Task: estimate the r²SCAN result for a Vac_Zr^× center (next to 5 N and 1 O) in Zr5N5O2 in C2/m, monoclinic (calculated in a cell of 36 atoms) (remark: doubtful: the average over energy may be far from the value at the Fermi level itself, and can even change the other way).
Answer: DOS near E_F (about ±0.4 eV) 0.085 states/eV per atom

Task: estimate the r²SCAN+rVV10 result for a Vac_Zn^× center (site 1 of 2) in MgZn2Te3 (magnesium zinc telluride) in Cmc21, orthorhombic (calculated in a cell of 24 atoms) (remark: doubtful: the moment doesn't fit the electron count, so bands are partly filled on this k-mesh).
Answer: net spin magnetic moment per cell 1.44 Bohr magnetons and largest local magnetic moment (spin contribution) 0.218 Bohr magnetons

Task: estimate the HSE06+D3 result for a freestanding sheet of nickel dioxide in P63mc, hexagonal (1L).
Answer: cleaving energy 0.27 J/m²

Task: estimate the r²SCAN+SOC result for Mo substituting for Ta in Hf2Ta2CN3 in P-3m1 (1 in 8).
Answer: ΔE_sub 1.44 eV

Q: What does r²SCAN+D3(BJ) give for GaB4P5 in R3m, rhombohedral?
A: The DOS near E_F (about ±0.4 eV) is 0.078 states/eV per atom.

Q: What does LDA give for the (101) surface of Ru4CoAl5 intermetallic in P4/mmm, tetragonal (11.6 Å thin film) (remark: doubtful: it includes the strain energy of another functional's geometry)?
A: The specific surface energy is 2.96 J/m².

Task: estimate the r²SCAN+rVV10 result for the (100) surface of Fe6Ga2Al in C2/m (5.9 Å film) (remark: doubtful: it includes the strain energy of another functional's geometry).
Answer: specific surface energy 2.23 J/m²

Q: What does LDA give for a Vac_S^× center in a sheet of WSTe (calculated in a cell of 36 atoms)?
A: The valence band maximum below the vacuum level is 5.23 eV.

Task: estimate the WC result for NiTi intermetallic in P21/m, monoclinic.
Answer: DOS near E_F (about ±0.2 eV) 0.684 states/eV per atom and Fermi velocity averaged over the Fermi surface 2.130 10⁵ m/s

Task: estimate the HISS result for a Gd_Ra center in Ra2VNbO6 (radium vanadium niobium oxide) in I4/mmm, tetragonal (site fraction 1/6) (remark: not the ground state).
Answer: net spin magnetic moment per cell 13.54 Bohr magnetons and largest local magnetic moment (spin contribution) 6.999 Bohr magnetons

Q: What does TM give for the (100) surface of D022 NbAl3 in I4/mmm (9.6 Å film)?
A: The DOS near E_F (about ±0.2 eV) is 0.451 states/eV per atom.

Task: estimate the r²SCAN+D3(BJ)-ATM result for a neutral N vacancy in Zr3InN2 in P63/mmc (36-atom cell).
Answer: DOS near E_F (about ±0.4 eV) 0.460 states/eV per atom

Q: What does HSE12s give for an In_Ge center (8-fold site) in PdNi5PtGe4 (palladium nickel platinum germanide) in P3m1, trigonal (site fraction 1/12)?
A: The DOS near E_F (about ±0.4 eV) is 0.312 states/eV per atom.

Q: What does r²SCAN give for a Zn_Co center (11-fold site) in FeCo2Ge2 (iron cobalt germanide) in Pmma, orthorhombic (site fraction 1/12)?
A: The ΔE_sub is 0.73 eV.

Task: estimate the WC result for the (010) surface of Rh5Cu in C2/m (5.6 Å film).
Answer: vacuum work function 4.88 eV

Task: estimate the HISS result for the (110) Pb4SnSeTe4 surface in I4mm, tetragonal (12.7 Å thin film).
Answer: E_vac − E_CBM 3.44 eV